DFT results

rev-vdW-DF2 predicts that the NO/Ir(100) adsorption system has a shortest bond from adsorbate N to surface Ir of 1.98 Å and a N-O bond length within the adsorbate of 1.19 Å.